DFT results

Within AM05, a platinum atom occupying a ruthenium lattice site (Pt_Ru) (site 1 of 2) in Al6CoRh2Ru3 (C2/m, monoclinic) (1 in 6) (remark: doubtful: it includes the strain energy of another functional's geometry) is found to have a substitution energy of -1.18 eV.